crystal & symmetry & case & measured & theory & theoretical minimum direct band gap [eV] \\
\hline
potassium lanthanum zirconium oxide KLaZr2O6 & No. 121 & (001) in-plane biaxial strain of +1.2% & - & HSE06@PBE & 5.501 \\
aluminum lutetium scandium oxide Al2LuScO6 & No. 187 & - & - & HSE06 & 4.304 \\
ilmenite-type cadmium metastannate & - & - & band gap = 3.07 eV (ilmenite) & LDA & 1.124 \\
Pb3S2Se & No. 139 & - & - & PBEsol & 0.340 \\